1. TiZrV2N4 [P3m1]: PET-OMat-S (machine-learned potential) (remark: without LO-TO splitting) ω_max(Γ) 728 1/cm